Crystal	Symmetry	Method	Result
Pd2PtAu9 intermetallic	P4/mmm	r2SCAN meta-GGA	DOS at the Fermi level (SOC included) 0.35 per eV per atom
ScHf3Al8 intermetallic	P3m1	r2SCAN meta-GGA	DOS at the Fermi level (SOC included) 0.41 per eV per atom; SOC-corrected cohesive energy 4.74 eV atom⁻¹
ScPd3Sn2 intermetallic	Cmmm	r2SCAN meta-GGA	DOS at the Fermi level (SOC included) 0.40 per eV per atom
hexagonal Laves phase WBe2	-	r2SCAN meta-GGA	DOS at the Fermi level (SOC included) 0.27 per eV per atom; SOC-corrected cohesive energy 5.38 eV atom⁻¹
scandium tungsten tin carbide (Sc4W2Sn3C3)	C2/c	r2SCAN meta-GGA	DOS at the Fermi level (SOC included) 0.23 per eV per atom
Pt7Ag3	Amm2	r2SCAN meta-GGA	DOS at the Fermi level (SOC included) 0.92 per eV per atom
nickel copper antimonide (Ni2CuSb)	Fm-3m	r2SCAN meta-GGA	DOS at the Fermi level (SOC included) 0.47 per eV per atom
tantalum nickel sulfide (TaNiS3)	P2_1/m	r²SCAN+rVV10	DOS at the Fermi level (SOC included) 0.43 per eV per atom; SOC-corrected cohesive energy 5.23 eV atom⁻¹
platinum rhodium telluride (PtRh2Te6)	P-31m	r²SCAN+rVV10	DOS at the Fermi level (SOC included) 0.35 per eV per atom
La2IrZn2 intermetallic	C2/m	r2SCAN meta-GGA	DOS at the Fermi level (SOC included) 0.66 per eV per atom; SOC-corrected cohesive energy 3.95 eV atom⁻¹
Ni2PtCu intermetallic	I4/mmm	r2SCAN meta-GGA	DOS at the Fermi level (SOC included) 0.80 per eV per atom; SOC-corrected cohesive energy 4.61 eV atom⁻¹
La2PTe	R-3m	r²SCAN+rVV10	DOS at the Fermi level (SOC included) 0.44 per eV per atom